Simulation summary

We ran DFT (LDA) on zinc blende ZnO co-doped with 16.7% Na and 16.7% In on the cation sites (zero pressure, one Zn32Na8In8O48 SQS) (remark: not checked against measurements) and found that its lattice constant a is 4.629 Å. We ran PBEsol on rescaled r²SCAN geometries on one He atom captured by the W monovacancy in tungsten monocarbide in P-6m2, hexagonal (remark: not checked against measurements) and found that its log10 of the vacancies per host atom needed to trap half of the He (100 °C) is -54.3, its log10 of the vacancies per host atom needed to trap half of the He (400 °C) is -30.2 and its log10 of the vacancies per host atom needed to trap half of the He (800 °C) is -19.1. We ran r²SCAN + T-matrix on a C_Si center in zinc-blende Ge0.5Si0.5 in F-43m, cubic (ordered approximant, zero net defect charge) (remark: not checked against measurements; the real, disordered material conducts heat much less well) and found that its lowest resonant phonon-scattering frequency (sharp or broad, from the scattering phase shifts) is 4.8 THz. When Al(CH3)2Cl* → Al(CH3)2* + Cl* on Al-terminated θ-CuAl2(001) with 6.8 I/nm² preadsorbed (slab cell with a surface area of 1.46 nm²) is calculated with optB88-vdW//rev-vdW-DF2 (remark: the same calculation in rev-vdW-DF2 missed its lab check on clean surfaces' barriers; the saddle has no imaginary mode on a rigid slab; the surface itself rearranges), the activation barrier from the adsorbed reactant is 0.71 eV. When the reaction SiCl2* → SiCl* + Cl* on Co/Si-terminated CoSi2(110) is calculated with rev-vdW-DF2, the Si-Cl distance in the transition state (breaking bond) is 2.61 Å, the magnitude of the transition state's imaginary frequency (rigid slab) is 107 cm-1, the net Bader charge on the adsorbate in the transition state is -0.36 e and the zero-point correction to the forward barrier is -0.03 eV. When the gas-phase protolysis WHF5 + H2 → WH2F4 + HF is calculated with r²SCAN-D4//ωB97X-D3(BJ) (remark: the same calculation in ωB97M-V missed its lab check on activation energies), the activation enthalpy at 298 K (from separated reactants, singlet path) is 102.6 kJ/mol. When an isolated [100] nanowire with a diameter of 1.6 nm, made of titanium(III) nitride in Fm-3m, cubic (longitudinal transport at 300 K, one 90-atom Ti45N45 unit per period) is calculated with DFT-r2SCAN (remark: not checked against measurements), the ballistic conductance (Fermi level shifted by -0.2 eV) is 21.4 G₀, the ballistic conductance (Fermi level shifted by -0.1 eV) is 24.7 G₀, the ballistic conductance (Fermi level shifted by +0.1 eV) is 27.4 G₀ and the ballistic conductance (Fermi level shifted by +0.2 eV) is 26.6 G₀. When isolated P adatom on an h-BN monolayer is calculated with rev-vdW-DF2 (remark: the same calculation in r2SCAN+rVV10 missed its lab check on barriers; the search for paths was incomplete; functionals disagree on its spin), the hopping diffusion barrier in the easiest direction is 0.002 eV. We ran PBEsol on HSE06 geometries on the (O_i–O_i) defect complex in polar orthorhombic hafnium(IV) oxide in Pca2_1, orthorhombic (charge -1, spin 1/2, about C1 symmetry, nucleus: Hf with 8 O at 2.03 to 2.29 Å, 4.29 Å from the atom with the most spin) (remark: this charge is never the stable one; the electron may be partly the host's own) and found that its net spin on the atom (in its Voronoi cell) is 0.019 electrons. When an N atom (in C4H12N2Si; bonded to 2 C and Si; accepting an H bond from N; one of 2 alike) of the adsorbed product of the step N-SiH(NMe2)2* + H → N-Si(NMe2)2* + H2 (earlier: SiH(NMe2)3 binds at N-H and loses NMe2 as HNMe2) on (0001)-oriented β-Si3N4 with surface concentrations of 6.0 × 10¹⁴ NH2/cm² and 6.0 × 10¹⁴ NH/cm² (0.67 nm⁻² coverage) is calculated with r²SCAN+rVV10 (remark: the product may have lower forms), the bond length N-C is 1.45 Å, the bond length N-Si is 1.73 Å, the hydrogen-bond length from H to its acceptor (accepted from N) is 2.26 Å and the height above the adsorbate-free surface's top heavy atom is 2.3 Å. We ran DFT-r2SCAN on Sn_Zn-doped MgZnO2 (Pmc21) at 6.25% site fraction, 1.3×10²¹ Sn/cm³ (ordered alloy, periodic dopants in charge state q = 0, undoped lattice parameters from r2SCAN, w/o SOC) (remark: not checked against measurements) and found that its calculated mean energy of the impurity band in the gap (above the valence band edge) is 1.63 eV, its calculated bottom of the impurity band in the gap (above the valence band edge) is 1.40 eV, its calculated top of the impurity band in the gap (above the valence band edge) is 1.69 eV, its filling of the impurity band in the gap is 100 %, its share on Sn of the impurity band in the gap is 27 % and its share on Sn's neighbors of the impurity band in the gap is 51 %. We ran LDA on r²SCAN+rVV10 geometries on a free-standing (001) film of 6 cation layers cut from polar orthorhombic (Pca21) ZrO2 (polar axis c, 1×2 cell, with 2 × (OH⁻ added on the positive face and H⁺ added on the negative face), doped with 1 N for O and 1 F for O per 53 Å² cell, dopants in the outermost cation layer at the polarization's negative face) (remark: the same calculation in r2SCAN+rVV10 missed its lab check) and found that its segregation energy from the film's middle (negative if favorable) is -1.495 eV per N. When interstitial Ga near the interface of amorphous HfO2 on amorphous In3GaZn2O8 (0.1 Å into the amorphous HfO2 from interface 2, bonded to 5 O at charge +3) is calculated with HISS (remark: one site in one model; shallow levels aren't counted; includes a wider rearrangement of the stack), the stable charge across the gap of amorphous In3GaZn2O8 is 3 e. When AlN(0001) with 75% of the surface Al atoms terminated by NH2 and 25% by NH3, after adsorption of 6.0 HCl/nm² (1.00 nm² slab cell) is calculated with r²SCAN+rVV10 (remark: from a provisional projection; the polar slab has an unscreened field), the mean Cl-Al ICOHP (added Cl bonded to 1 Al) is -6.34 eV and the mean Cl-Al bond order ICOBI (added Cl bonded to 1 Al) is 0.70. When the (Zr_La–H_i) defect complex in A-type lanthanum sesquioxide (spin-1/2 center with charge +1 and roughly C1 symmetry) is calculated with DFT-HSE06 (remark: this charge is never the stable one), the net spin on all the H atoms is 0.34 electrons, the net spin on all the La atoms is 0.10 electrons, the net spin on all the O atoms is 0.27 electrons and the net spin on all the Zr atoms is 0.29 electrons. We ran DFT-r2SCAN on a Ga atom (bonded to 4 O; 3.19 Å from the defect) at an O vacancy (charge 0; the missing O was bonded to 1 In and 3 Ga; nearest metals Ga at 1.5 Å, Ga at 2.0 Å, Ga at 2.4 Å, In at 2.5 Å and Ga at 3.2 Å) in amorphous phase of In-Ga-Zn-O with 1:4:1 cation stoichiometry (remark: such values missed their lab check; a learned potential made the glass) and found that its quadrupole coupling C_Q of ⁷¹Ga is 16.6 MHz and its field-gradient asymmetry η is 0.81.